| Crystal | Symmetry | System | Theory | Electron affinity (EA) [eV] |
|---|---|---|---|---|
| tetragonal ordered Sr0.75Ca0.25S | P4/mmm | (110) face, 14.7 Å slab | HISS | 1.59 |